Computed values

r²SCAN gives monoclinic Ga3AlNSb3 [#6] a mean distance from Sb to its 4 nearest neighbours of 2.639 Å.
r²SCAN predicts that In2Ga2AsSbP2 [Pm] has a mean distance from Sb to its 4 nearest neighbours of 2.696 Å and a mean distance from P to its 4 nearest neighbours of 2.471 Å.
r²SCAN predicts that orthorhombic La2Co4SbAs3 [#38] has a mean distance from Sb to its 4 nearest neighbours of 2.500 Å.
r²SCAN gives Hg3Ga3Sb2AsTe3 [Cm] a mean distance from Sb to its 4 nearest neighbours of 2.711 Å and a mean distance from As to its 4 nearest neighbours of 2.539 Å.
r²SCAN predicts that monoclinic In4NSb2As [#8] has a mean distance from Sb to its 4 nearest neighbours of 2.819 Å.
HSE predicts that MgSbAs [I212121] has a mean distance from Sb to its 4 nearest neighbours of 2.765 Å.
r²SCAN predicts that monoclinic In2Ga2AsSb2P [#6] has a mean distance from Sb to its 4 nearest neighbours of 2.716 Å and a mean distance from P to its 4 nearest neighbours of 2.519 Å.
HSE gives MgZnSi2Sb3P [P1] a mean distance from Sb to its 4 nearest neighbours of 2.654 Å.
r²SCAN predicts that monoclinic Zn2Ga2Sn2BiSb5 [#5] has a mean distance from Sb to its 4 nearest neighbours of 2.710 Å and a mean distance from Bi to its 4 nearest neighbours of 2.839 Å.
r²SCAN gives monoclinic InGaSb2 [#8] a mean distance from Sb to its 4 nearest neighbours of 2.750 Å.
HSE gives orthorhombic InGa3PSb2As [#25] a mean distance from Sb to its 4 nearest neighbours of 2.657 Å.
r²SCAN gives monoclinic In4AlSb2P3 [#8] a mean distance from Sb to its 4 nearest neighbours of 2.760 Å and a mean distance from P to its 4 nearest neighbours of 2.553 Å.
HSE predicts that orthorhombic InAl3P2SbAs [#38] has a mean distance from Sb to its 4 nearest neighbours of 2.633 Å.
r²SCAN gives triclinic In2GaAlSb3P [#1] a mean distance from Sb to its 4 nearest neighbours of 2.741 Å.
r²SCAN predicts that monoclinic Al5P2Sb3 [#5] has a mean distance from Sb to its 4 nearest neighbours of 2.655 Å.